Computed values

r2SCAN+D3 run on non-crystalline As–Sb–Se (28 at.% As, 20 at.% Sb and 52 at.% Se) (remark: a learned potential made the glass) finished: formation energy = -0.079 eV/atom
r2SCAN+rVV10 run on amorphous In56Al24Zn20 oxide (remark: a learned potential made the glass) finished: density = 5.91 g/cm³
r2SCAN+rVV10 run on non-crystalline zirconium titanium silicon oxide (Ti/(Zr+Ti+Si) = 0.35, Si/(Zr+Ti+Si) = 0.26) (remark: a learned potential made the glass; this method failed its lab check; its conductivities tend to be low) finished: Allen-Feldman thermal conductivity at 300 K = 0.939 W/(m K), thermal diffusivity at 300 K = 0.405 mm²/s
r2SCAN+rVV10 run on amorphous Ta67Ga19Ba14 oxide (remark: a learned potential made the glass) finished: electronic dielectric constant = 3.97, static dielectric constant = 17.2